Computed values

orthorhombic VAsSiO [Pmma, orthorhombic]
functional: DFT-LDA
near-Fermi-level density of states (DOS, window half-width ≈ 0.2 eV): 0.560 states/eV per atom
spin polarisation of the electronic states near the Fermi level: 30.33 %
maximum local spin moment: 1.263 μB

monoclinic ReNb2S6 [Cm, monoclinic]
functional: r²SCAN+D3(BJ)
near-Fermi-level density of states (DOS, window half-width ≈ 0.2 eV): 0.389 states/eV per atom
VRH shear modulus G: 37.39 GPa
modulus of elasticity (Hill average): 92.12 GPa
Poisson's ratio (Hill): 0.232

Ni2CoSn [F-43m]
functional: MGGAC
near-Fermi-level density of states (DOS, window half-width ≈ 0.2 eV): 0.698 states/eV per atom
average electron speed at the Fermi level: 4.880 10⁵ m/s
spin polarisation of the electronic states near the Fermi level: -43.26 %
maximum local spin moment: 1.707 μB

monoclinic CdAsP [C2, monoclinic], at 2 GPa
functional: HSEsol
near-Fermi-level density of states (DOS, window half-width ≈ 0.2 eV): 0.242 states/eV per atom